| compound | method | remark | work function of the parted electrode [eV] | unrelaxed work of separation [J/m²] |
|---|---|---|---|---|
| Cu3V/a-ZrO2 interface | DFT (r2SCAN) | a learned potential made the glass | 4.10 | 1.55 |
| AlSb on amorphous HfO2 | DFT (r2SCAN) | a learned potential made the glass | 4.19 | 1.83 |